DFT results

| Crystal | Space group | Functional | Result |
|---|---|---|---|
| Sr2Zn4Ge3Bi | P-4m2 | r2SCAN | avg. Bader charge (Sr) 1.41 e; avg. Bader charge (Zn) 0.06 e; avg. Bader charge (Ge) -0.87 e; avg. Bader charge (Bi) -0.44 e |
| La3YO6 | Ia-3 | GW (G0W0 from r2SCAN) | calculated minimum direct energy gap 5.30 eV; renormalisation factor Z at the valence-band maximum 0.77; quasiparticle weight at the conduction band minimum 0.83; calculated Eg (with SOC) 5.04 eV; calculated spin-orbit-corrected direct band-gap energy 5.22 eV |
| YAu3Ga2 | C2/m | r2SCAN | second-order elastic constant C46 -5.5 GPa |
| Li4NiRuO6 | C2 | r2SCAN+U | electron effective mass m* 8.90 m_e |